Simulation summary

| formula | system | method | remark | log10 of the Eyring rate per bond in s⁻¹ (80 °C, 1 mol/L of etchant) | log10 of the Eyring rate per bond in s⁻¹ (160 °C, 1 mol/L of etchant) |
|---|---|---|---|---|---|
| hydrolysis of the In-O bond of In(OH)2(H2O)-OSi(OH)3 under acidic conditions with H3O⁺ in aqueous solution (cluster model of a silicate of In) | 3 further explicit waters, etchant at 1 mol/L, hydrolysis | ωB97M-V/C-PCM//B3LYP-D4 | this method missed its lab check; the change with temperature is unreliable; a lower path may exist; the metal has fewer neighbors than in many solids, so may react far more easily than its film; the metal may hold too few waters; ωB97M-V's barriers on metals are below measured ones; forms with a further bridge, which can be much lower, were left out | 5.9 | 7.0 |